{"compound": "RbNpCl2F6", "space_group": "Immm, no. 71", "method": "r2SCAN+rVV10", "electric field gradient Vzz at Rb [×10²¹ V/m²]": -5.17, "ηQ(Rb)": 0.30, "Rb quadrupolar coupling constant CQ (absolute value) [MHz]": 16.7, "frequency of the uppermost Rb NQR line [MHz]": 8.48, "electric field gradient Vzz at Cl [×10²¹ V/m²]": 56.9, "ηQ(Cl)": 0.05}
{"compound": "NaAmTiO4", "space_group": "P21/m", "method": "r²SCAN", "average Bader charge of Na [e]": 0.89, "average Bader charge of Am [e]": 2.05, "average Bader charge of Ti [e]": 2.27, "average Bader charge of O [e]": -1.30}